Calculated properties

formula  system  method  remark  binding energy Eb of the molybdenum 3d5/2 level with respect to the Fermi energy after calibration to one experimental line [eV]  ΔBE(Mo 3d5/2) vs. the substrate peak [eV]
Mo(110), with half a layer of O in threefold hollows (2×1)  surface Mo atom (bonded to O and 10 Mo, and to 2 O of the adsorbate; 1.1 Å below the adsorbate-free surface's top heavy atom; one of 3 alike) beside intact adsorbed RuO4, coverage 0.89 per nm²  RPBE ΔSCF on r2SCAN+rVV10 geometries  its lab check passed, but had no case like this; partly dissociated, with a bond stretched by over 18%; at best metastable, as a reacted form is lower; a bond of the surface opens  228.39  0.49